Formula, Space group, Case, Theory, Electron affinity [eV], lab value
YSc3(BO3)4, "R32, #155", "(01-12) face, terminated by a half layer of O over YBO (out of YScB2O2), a half layer of O and O, from the bulk band edges", r2SCAN, 1.88, -
hematite (Fe2O3), -, "(01-12) face, terminated by O over Fe, from the bulk band edges", HSE06, 3.52, "Fe2O3 (α, R-3c): electron affinity = 4.5 eV"